{"formula": "ZnNi(CN)4", "sg": "P42/mcm", "case": "no spin", "xc": "r2SCAN", "ρ [g cm⁻³]": 2.13, "atomization energy per atom [eV/atom]": 5.41}
{"formula": "orthorhombic AgAu2LiO6Ti2", "sg": "Cmcm", "xc": "DD-r²SCANH with spin-orbit coupling", "computed band gap [eV]": 1.90}
{"formula": "monoclinic AgNb2O6", "sg": "P2_1/c", "xc": "r2SCAN", "magnetic moment [μ_B/atom]": 0.00}
{"formula": "monoclinic Mo3S16Se8W5", "sg": "C2", "xc": "HSE06+D3", "computed band gap [eV]": 1.78}
{"formula": "orthorhombic Co2CrFe", "sg": "Ama2", "xc": "r2SCAN", "computed band gap [eV]": 0.00}
{"formula": "Mg4Be6O(PO4)6", "sg": "P23", "xc": "r²SCAN+U, scaled to measurement", "r²SCAN+U emission energy E_em of Mn²⁺ [eV]": 2.49}
{"formula": "Fe2TaGe", "sg": "Fm-3m", "xc": "r2SCAN", "shear modulus μ [GPa]": 100, "Young's modulus (Y) [GPa]": 256}
{"formula": "Rh5Ge3", "sg": "Pbam", "case": "(210) surface", "xc": "r2SCAN", "surface energy γ [J/m^2]": 1.74}